crystal	case	method	remark	E_des(etch product) [eV]
SnF4(001)	reaction Sn(CH3CN)2* + 4 F* → Sn vacancy + SnF4(CH3CN)2(g) at a top Sn atom (originally bonded to 6 F), 1.65 nm² cell	ωB97M-V//r²SCAN+rVV10	not checked against measurements; a state may be metastable	4.61